Computed values

Au8CuAgIn2 (Pmmm), 1 + 1 superlattice | HSE06 | density of states within about 0.4 eV of the Fermi level 0.255 states/eV per atom
barium calcium magnesium antimonide BaCaMg$_4$Sb$_4$ (Cmme, #67), superlattice period 2 + 2 | r2SCAN | median energy of the optical transitions 3.331 eV
rutile (titanium dioxide) | r2SCAN | onset of strong absorption (10 per μm) 3.052 eV | extinction coefficient at 589 nm 0.000 | refractive index at 193 nm 2.047 [measured: refractive index 2.584 (rutile, at 618 nm)]
intermetallic CrIrCo (P2$_1$/m, #11) | PBEsol | formation energy -0.14 eV/atom
ordered Sn$_{0.5}$Ge$_{0.5}$O$_2$ (Cmmm, #65) | rigid-ion Morse (force field) | volume 10.6 Å³/atom
magnesium zinc carbide MgZnC (P4/mmm, #123), superlattice period 2 + 2 | r2SCAN | calculated band gap 0.78 eV
BaSrCaSnO (Pmmm, #47), superlattice period 1 + 1 | MACE-MPA-0+D3(BJ) (machine-learned potential) | volume 27.2 Å³/atom
BiNbO$_4$ (bismuth niobate) (Cmc2$_1$, #36) | r²SCAN+rVV10 | calculated band gap 2.66 eV [measured: BiNbO4 (phase not stated): band gap 2.6 eV]
MoP (molybdenum phosphide) (Pnma, #62) | rMS-RPBEl (remark: doubtful: it includes the strain energy of another functional's geometry) | formation energy -0.54 eV/atom
Mg2PdCu3 (R-3m) | PBEsol | density of states within about 0.4 eV of the Fermi level 0.332 states/eV per atom
SrNiPdGaSi (Pma2), 2 + 2 superlattice | HSE06 | calculated band gap 0.00 eV
Nb4Pt (R-3m) | OFR2 | density of states within about 0.4 eV of the Fermi level 1.035 states/eV per atom
intermetallic Sr$_2$La$_2$CoRh (Amm2, #38), superlattice period 1 + 1 | optB86b-vdW (remark: doubtful: it includes the strain energy of another functional's geometry) | formation energy -0.22 eV/atom
chromium molybdenum phosphide CrMoP$_2$ (P$\bar{3}$m1, #164), superlattice period 1 + 1 | r2SCAN | volume 13.3 Å³/atom
molybdenum boride Mo$_2$B$_3$ (Cmcm, #63) | r2SCAN | formation energy -0.39 eV/atom
intermetallic TiNiPt$_2$Ga$_2$ (Amm2, #38) | r²SCAN+rVV10 (remark: doubtful: it includes the strain energy of another functional's geometry) | formation energy -0.60 eV/atom